Formula	Symmetry	Theory	Remark	ΔE_mix vs. Pmn21 Ag₃PS₄ and Pmn21 Ag₃AsS₄ [meV atom⁻¹]
Ag₆AsPS₈	Pm	PBE+D3(BJ)	doubtful: it includes the strain energy of another functional's geometry	1.085